Simulation summary

## α-cristobalite SiO2(101) with 4.9 single silanols per nm², etch step (*CH2)2(*O)SiF + HF(g) + NH3(g) → (*CH2)2SiF2 + *OH + NH3(g) (HF breaking the Si-O back bond, with NH3 as the proton's relay; CH2 in place of two of the site's O neighbours), 1.63 nm² cell
r2SCAN+rVV10 results
remark: not checked against measurements
co-adsorption energy of both molecules before reaction (negative if bound): -1.55 eV
reaction energy (from the separated reactants to the separated products): -0.01 eV
reaction energy (from the separated reactants to the separated products, at the best site found): -0.18 eV
reaction energy (from the separated reactants to the adsorbed products, before desorption): -0.60 eV